Calculated properties

crystal, symmetry, case, theory, remark, result
IrGe₄, P3₁21, "uniaxially strained by +2% along [112̄0], zero transverse strain", vdW-DF-cx, -, density of electronic states g(E) within roughly 0.4 eV on either side of the Fermi level 0.232 states/eV per atom
TaSn₃SSe₇, P3m1, -1% (0001) biaxial strain, SCAN, -, density of electronic states g(E) within roughly 0.4 eV on either side of the Fermi level 0.196 states/eV per atom
Ni₃P, I4̄, "uniaxially strained by +2.4% along [001], zero transverse strain", r2SCAN, -, density of electronic states g(E) within roughly 0.4 eV on either side of the Fermi level 0.634 states/eV per atom; strain energy per atom 4.642 meV/atom; uniaxial stress (tension positive) 6.194 GPa
MoPd₃, Pm3̄m, -, r2SCAN, -, density of electronic states g(E) within roughly 0.4 eV on either side of the Fermi level 0.695 states/eV per atom; largest atomic spin magnetic moment 1.895 μB
Cr₂TaNbC₄, Imma, "ordering with Imma symmetry, 62% of pairs unlike", LDA, not the ground state, density of electronic states g(E) within roughly 0.4 eV on either side of the Fermi level 0.701 states/eV per atom; spin polarisation near the Fermi level 34.06 %; largest atomic spin magnetic moment 1.696 μB
HfZrTi2Pd4Cu4Ga4, I-42m, at 2.5 GPa, OFR2, -, density of electronic states g(E) within roughly 0.4 eV on either side of the Fermi level 0.425 states/eV per atom
Ir₆LiAl₅, Cmmm, -, AM05, -, density of electronic states g(E) within roughly 0.4 eV on either side of the Fermi level 0.205 states/eV per atom
MoReS₂Te₂, Imm2, +0.8% (001) biaxial strain, PBEsol, -, density of electronic states g(E) within roughly 0.4 eV on either side of the Fermi level 0.431 states/eV per atom; strain energy per atom 0.818 meV/atom; mean biaxial stress (tension positive) 0.689 GPa